harmonic transition-state theory on rev-vdW-DF2 gives the Al(CH3)2 + TiF4 → Al(CH3)2F + TiF3 reaction with all species adsorbed on Al-terminated Al3Ti(110) (remark: this method missed its lab check on barriers; the saddle has no imaginary mode on a rigid slab) a lg(k_f/s⁻¹) at 200 °C, site-normalised, unit coverages of 6.0, a lg(k_f/s⁻¹) at 300 °C, site-normalised, unit coverages of 7.2, a lg(k_f/s⁻¹) at 400 °C, site-normalised, unit coverages of 8.0 and a lg(k_rev/s⁻¹) at 300 °C, site-normalised, unit coverages of 10.9.